Crystal; Space group; Functional; Remark; Result
Ba2C2Te; C2/m; DFT (r2SCAN); -; directionally averaged hole effective mass (harmonic mean) 0.755 mₑ
Pb5HgSe3Te3; P3m1; GFN1-xTB (tight binding); doubtful: the cell is unstable against strain in DFT; "elastic tensor component C44 86.61 GPa; Hill-averaged Poisson ratio 0.300; longitudinal sound speed in the polycrystalline material 3.940 km/s; shear sound speed (polycrystalline) 2.106 km/s; θ_D from elastic constants 232.1 K"
Cd4Zn4S7Se; P3m1, no. 156; DFT (r2SCAN); doubtful; "ε_∞ (isotropic average) 5.632; n_∞ (orientational average) 2.373"
CaLu2O4; Cmcm, no. 63; DFT (r2SCAN); -; formation energy per atom -3.64 eV atom⁻¹